{"formula": "short-circuited Ni(111)/wurtzite Al0.75Sc0.25N(0001)/Ni(111) capacitor", "case": "monodomain ferroelectric 8 cation layers thick, fcc Ni strained to be commensurate with it, less abundant cation ordered into zigzag chains, sharp interfaces", "xc": "LDA on r²SCAN+rVV10 geometries", "remark": "the same calculation in r2SCAN+rVV10 missed its lab check; includes any change in the interface's bonding", "change in the electron barrier on polarization switching (pointing away from the electrode minus toward it) [eV]": -0.26}
{"formula": "(0001)-oriented wurtzite AlN between short-circuited titanium-terminated TiN(111) electrodes", "case": "tFE = 6 cation layers, TiN (rock salt) strained to the FE, abrupt interfaces, single domain", "xc": "spin-polarized r²SCAN+rVV10 on geometries relaxed without spin", "remark": "the same calculation in r2SCAN+rVV10 missed its lab check; the film is so thin that its interfaces distort its middle; sensitive to spin; includes any change in the interface's bonding", "change in the electron barrier on polarization switching (pointing away from the electrode minus toward it) [eV]": -0.16}
{"formula": "short-circuited capacitor of tetragonal P4mm PbTiO3(001) with Ni-terminated NiAl(001) electrodes", "case": "ferroelectric thickness 17 cation layers, TiO2 terminal planes, CsCl-structure NiAl contacts strained to match the film, ideally abrupt interfaces, one domain", "xc": "LDA on r²SCAN+rVV10 geometries", "remark": "the same calculation in r2SCAN+rVV10 missed its lab check; carriers spilled into the film in r2SCAN+rVV10, so barriers and fields reflect a pinned band edge, not the interface; includes any change in the interface's bonding", "change in the electron barrier on polarization switching (pointing away from the electrode minus toward it) [eV]": 0.94}
{"formula": "shorted metal-ferroelectric-metal structure of Pca2_1 Hf0.5Zr0.5O2(001) with W(110) as top and bottom electrodes", "case": "monodomain layer 8 cation planes thick, ordered cation sublattice, -2% strain along both in-plane axes, abrupt junctions, bcc W strained to be commensurate with the layer, P taken as the difference from cubic fluorite", "xc": "PBEsol with a finer k-mesh on r²SCAN+rVV10 geometries", "remark": "the same calculation in r2SCAN+rVV10 missed its lab check; includes any change in the interface's bonding", "change in the electron barrier on polarization switching (pointing away from the electrode minus toward it) [eV]": -0.18}
{"formula": "P4mm PbTiO3(001) slab between two IrO2-terminated SrIrO3(001) electrodes held at the same potential", "case": "17 cation planes with PbO outermost, SrIrO3 (Pm-3m perovskite) strained to the film's in-plane cell, sharp-interface monodomain model", "xc": "RPBE on r²SCAN+rVV10 geometries", "remark": "the same calculation in r2SCAN+rVV10 missed its lab check; a band edge is near the Fermi level in r2SCAN+rVV10, so carriers may spill into the film; includes any change in the interface's bonding", "change in the electron barrier on polarization switching (pointing away from the electrode minus toward it) [eV]": 1.02}
{"formula": "ferroelectric Pca2_1 Hf0.5Zr0.5O2(001) film sandwiched between Nb-terminated NbN(111) electrodes under short-circuit conditions", "case": "thickness: 8 cation planes, alloy: ordered, electrodes: NbN (B1) strained to the film, model: abrupt single-domain, P reference: cubic fluorite", "xc": "spin-polarized r²SCAN+rVV10 on geometries relaxed without spin", "remark": "the same calculation in r2SCAN+rVV10 missed its lab check; an electrode reconstructed; includes any change in the interface's bonding", "change in the electron barrier on polarization switching (pointing away from the electrode minus toward it) [eV]": 0.61}
{"formula": "shorted metal-ferroelectric-metal structure of Pca2_1 ZrO2(001) with Ta(110) as top and bottom electrodes", "case": "8 cation monolayers, bcc tantalum epitaxially strained to the film, atomically sharp interfaces, single domain, P measured from cubic fluorite", "xc": "r²SCAN+rVV10", "remark": "this method missed its lab check; includes any change in the interface's bonding", "change in the electron barrier on polarization switching (pointing away from the electrode minus toward it) [eV]": -0.21, "change in the electron barrier on polarization switching (pointing away from the electrode minus toward it, scaled to a thick film) [eV]": -0.20, "effective screening length [Å]": -0.016}
{"formula": "a shorted capacitor of wurtzite GaN (0001) between N-ended TaN(111) electrodes", "case": "8 cation planes thick, rock-salt TaN strained to fit the film, abrupt single-domain model", "xc": "LDA on r²SCAN+rVV10 geometries", "remark": "the same calculation in r2SCAN+rVV10 missed its lab check; an electrode reconstructed; includes any change in the interface's bonding", "change in the electron barrier on polarization switching (pointing away from the electrode minus toward it) [eV]": 0.29}